Computed values

| Formula | Space group | Theory | m(Co) [Bohr magnetons] | experiment |
|---|---|---|---|---|
| orthorhombic CoNi3 | #59 | r²SCAN | 2.08 | CoNi3 (Fm-3m): ordered moment = 1.9 μB (for Co, neutron diffraction) |